With PBEsol, we obtain for Se_Cl (next to 1 Co) in Cs3CoCl5 [I4/mcm, #140] (substituted fraction x = 1/20) a net spin moment of the cell of 13 μB and a largest spin moment on one atom of 2.457 μB. Calculations on Ti4SnC2P(11-20) surface [P-6m2, #187] (slab thickness = 7.9 Å) with BEEF-vdW (remark: doubtful: it includes the strain energy of another functional's geometry) yield a surface energy of 2.15 J/m². With r2SCAN, we obtain for V_Y[0] in YB [R-3m, #166] (supercell size: 28 atoms, chemical potential limit: B-rich) a defect formation energy of 1.72 eV. With HSE06, we obtain for V_Mn[0] in Li2ScMnSe4 [P2/m, #10] (relative to the pure elements, supercell of 32 atoms) (remark: doubtful: it includes the strain energy of another functional's geometry) a defect formation energy of 4.00 eV.